Simulation summary

| Formula | Space group | Case | Theory | Remark | Result | expt. |
|---|---|---|---|---|---|---|
| GaAs | P63mc | on the lattice of InAs | GGA-PBEsol | doubtful | G_Hill 28.41 GPa; polycrystalline Young's modulus (Hill) 57.68 GPa; elastic modulus C11 59.68 GPa; elastic modulus C12 3.52 GPa; elastic modulus C13 -3.69 GPa; elastic modulus C33 66.70 GPa | unstrained GaAs (F-43m): Young's modulus = 119 GPa (single crystal); unstrained GaAs (zincblende, F-43m): shear modulus = 48.8 GPa (isotropic polycrystal average) |
| skutterudite iridium triphosphide | - | - | PET-OMat-S (machine-learned potential) | - | longitudinal wave velocity of the polycrystalline aggregate 6.625 km/s; speed of sound (shear waves, polycrystal) 3.889 km/s; Debye temperature derived from elastic moduli 504.6 K | - |
| Zn₂SeTe | No. 156 | - | GGA-PBEsol | - | unit-cell edge length a 4.135 angstrom; cell length c 6.796 angstrom; ρ 5.566 g/cm^3; average nearest-neighbor distance 2.492 angstrom | - |
| Al₂Ga₄P₃As₃ | No. 1 | uniaxial [010] strain of -3% | GGA-PBEsol | - | hole effective mass mh* harmonically averaged over directions 0.195 m_e; E(ε) − E(0) 7.376 meV per atom; tension-positive uniaxial stress -3.623 GPa | - |